r²SCAN+rVV10 gives Sr2AlSbTe5 (Cmc21, No. 36) a vibrational free energy F_vib at T = 50 K of 19 meV/atom, a vibrational free energy F_vib at T = 100 K of 12 meV/atom, a vibrational free energy F_vib at T = 200 K of -17 meV/atom, a vibrational free energy F_vib at T = 298 K of -58 meV/atom, a vibrational free energy F_vib at T = 600 K of -228 meV/atom and a vibrational free energy F_vib at T = 1000 K of -513 meV/atom.